DFT results

When TiSiC2 in P3m1, no. 156 is calculated with PBEsol, the hole mass (harmonic mean over directions) is 0.330 m_e, the shear modulus (Hill average) is 78.76 GPa, the Young's modulus (Hill average) is 206.1 GPa, the elastic constant C11 is 343.2 GPa and the elastic constant C12 is 127.2 GPa.
We ran PBEsol on Ba8P4OH2 in I4/mmm, no. 139 and found that its hole mass (harmonic mean over directions) is 0.346 m_e.
We ran rev-vdW-DF2 on ZnSnO2 in Cmc21, no. 36 (at 1 GPa) and found that its hole mass (harmonic mean over directions) is 0.669 m_e.
We ran PBE on y-Y2Si2O7 (uniaxial strain ∥ [100]: +2%) and found that its hole mass (harmonic mean over directions) is 4.628 m_e.
We ran PBE on ordered Ba0.5Sr0.5HfO3 in Amm2, no. 38 (remark: doubtful) and found that its hole mass (harmonic mean over directions) is 1.271 m_e.
When RuTeSe in Pmn21 is calculated with WC, the hole mass (harmonic mean over directions) is 0.501 m_e.
We ran PBE+D3(BJ) on K4GeCS6 in P-62m (remark: doubtful) and found that its hole mass (harmonic mean over directions) is 3.415 m_e.
When GaAlIn4Se3S3 in Cm, no. 8 (under biaxial strain of -2% in the (001) plane) is calculated with PBE+D3(BJ), the hole mass (harmonic mean over directions) is 0.431 m_e, the energy relative to the unstrained cell is 4.133 meV/atom and the mean in-plane stress, positive in tension is -1.400 GPa.
We ran PBEsol on ZrSi5C6 in P31m, no. 157 and found that its hole mass (harmonic mean over directions) is 1.086 m_e.
When InSc4LaN6 in C2/m, no. 12 is calculated with r2SCAN, the hole mass (harmonic mean over directions) is 0.583 m_e.
When TiZr6GeO16 in C2, no. 5 (under biaxial strain of -3.6% in the (001) plane) is calculated with r2SCAN, the hole mass (harmonic mean over directions) is 2.063 m_e and the mean in-plane stress, positive in tension is -10.21 GPa.
When ScGe2SbSe5 in P3m1, no. 156 is calculated with r2SCAN+rVV10, the hole mass (harmonic mean over directions) is 0.468 m_e.
As measured, SiC (6H, P63mc) at ambient pressure has a hole mass of 1 m_e (single overall value). When SiC in P3m1 (at 3 GPa) is calculated with GFN1-xTB (tight binding), the hole mass (harmonic mean over directions) is 0.928 m_e.
When Al2AsSb in C222 is calculated with PBE, the hole mass (harmonic mean over directions) is 0.196 m_e.
When Al6GaP7 in Cm, no. 8 (under biaxial strain of -1% in the (010) plane) is calculated with PBEsol, the hole mass (harmonic mean over directions) is 0.338 m_e, the energy relative to the unstrained cell is 2.254 meV/atom and the mean in-plane stress, positive in tension is -1.757 GPa.
When GaZnYO4 in R3m, no. 160 is calculated with PBEsol, the hole mass (harmonic mean over directions) is 1.632 m_e.